First-principles data

[harmonic transition-state theory on r2SCAN+rVV10//rev-vdW-DF2] loss of one Br atom from adsorbed Ti(NH3)Br4 to the N/Ti-terminated TiN(100) surface, leaving Ti(NH3)Br3* and Br* (remark: the same calculation in rev-vdW-DF2 missed its lab check on barriers): log10 of the forward rate coefficient in s⁻¹ at 200 °C = 4.7, log10 of the forward rate coefficient in s⁻¹ at 300 °C = 6.1, log10 of the forward rate coefficient in s⁻¹ at 400 °C = 7.0